First-principles data

tetragonal ordered In0.25Al0.75Sb (P-4m2) by PET-OMAD-S (machine-learned potential) -> bulk elastic modulus 49 GPa
hexagonal CuF3 (P6322) by WC (remark: without LO-TO splitting) -> maximum zone-center phonon frequency (no LO-TO splitting) 513 cm^-1
triclinic ordered YInSe1.5S1.5 (P1) by LDA (remark: doubtful) -> reciprocal of the direction-averaged inverse hole effective mass 0.680 m_0
orthorhombic SnNbTi2 (Ama2) by r²SCAN -> mean density of states in a window of roughly ±0.2 eV centred on EF 1.464 states/eV per atom
trigonal Ga5InP4As2 (P3m1) by r2SCAN50 -> calculated energy gap 3.55 eV
hexagonal MoZrSe4 (P-6m2) by LDA (remark: without LO-TO splitting) -> maximum zone-center phonon frequency (no LO-TO splitting) 319 cm^-1
MgIn2GeO6 (R3) by HSE06+BSE -> n at 589 nm including e–h interaction 2.083
trigonal Rh9Cr2V (P-3m1) by r²SCAN -> calculated energy gap 0.00 eV
orthorhombic TiSi3C4 (Amm2), +1.5% [010] uniaxial strain by HSE06 -> calculated minimum direct band gap 2.502 eV
hexagonal CoV6Se2 (P-62m) by r²SCAN -> formation enthalpy -0.22 eV per atom
MgCdZnTe3 (R3m) by r2SCAN+rVV10 -> reciprocal of the direction-averaged inverse hole effective mass 0.307 m_0
hexagonal NiPtCo4 (P6/mmm) by EAM (force field) -> c44 30.25 GPa, Poisson's ratio νH in the Hill approximation 0.365, speed of sound (longitudinal, polycrystalline) 4.954 km/s, polycrystalline shear wave velocity 2.287 km/s, θD from the mean sound velocity 340.1 K
EuMoCoP2 (I-4m2), on the lattice of EuFeCoP2 by PBEsol+SOC -> magnetic moment 1.37 μB/atom
tetragonal Rh3Sc2Y (P4/mmm) by PBEsol -> formation enthalpy -0.92 eV per atom
trigonal ordered Sr2BO3Br0.5Cl0.5 (P3m1), same cell size and shape as Ba4B2O6BrCl by HSE06 -> calculated energy gap 4.52 eV
trigonal Zn2MgF6 (P-31m) by r2SCAN+D4 (remark: without LO-TO splitting) -> maximum zone-center phonon frequency (no LO-TO splitting) 487 cm^-1